At the DD-r2SCANH level, ZrTl₂Cl₄IBr (Cm) ((001) plane strained biaxially by +3%) shows a calculated lowest direct band-gap energy E_dir of 4.705 eV.

According to HSE, ZnNiRuTa (F4̄3m) has a calculated band-gap energy of 0.00 eV.

According to r²SCAN, TiZrP₂O (C2/m) has a volumetric mass density of 4.157 g/cm³, an average nearest-neighbor distance of 2.186 Å, a lattice parameter a of 11.06 Å, a cell parameter along the b axis of 5.107 Å, a cell parameter along the c axis of 7.048 Å and a lattice angle β of the conventional cell of 119.4 °.

According to SG4, Ca₃SeC₃ (P6̄m2) has a CBM effective mass of 1.12 m_e.